Simulation summary

Measurements on BiSCl (Pnma) find a band gap of 1.89 eV (SbSI type).
Task: estimate the PBE0@PBE result for demicheleite-(Cl) (bismuth sulfochloride).
Answer: calculated smallest direct gap 3.192 eV

Task: estimate the GGA-PBEsol result for Li4SiCS6 in C2.
Answer: calculated smallest direct gap 1.494 eV

In experiments on MgSiP2 (I-42d), the band gap is 2.03 eV (chalcopyrite, 298 K, pseudodirect, E perpendicular to c, photoconductivity).
Task: estimate the GGA-PBEsol result for chalcopyrite magnesium silicon phosphide.
Answer: calculated smallest direct gap 1.147 eV

Experiment gives unstrained BaTiO3 (tetragonal, P4mm) a smallest direct gap of 3.13 eV (single crystal, 298 K, from k^2 extrapolation, optical absorption edge).
Task: estimate the GW (G₀W₀@PBEsol) result for orthorhombic perovskite barium titanate (+2.4% biaxial strain in the (100) plane).
Answer: calculated smallest direct gap 5.066 eV

Task: estimate the PBE0 result for Hf3SnO8 in No. 215.
Answer: calculated smallest direct gap 6.237 eV

Task: estimate the GW (G₀W₀@PBE) result for HfZrSe4 in No. 115.
Answer: calculated smallest direct gap 0.755 eV

Q: What does GW (G₀W₀@PBE) give for silver aluminate in No. 160 (at 4.5 GPa)?
A: The calculated smallest direct gap is 2.953 eV.

Task: estimate the LDA result for Al2NP in No. 115 (on the lattice of Ga2NP).
Answer: calculated smallest direct gap 1.381 eV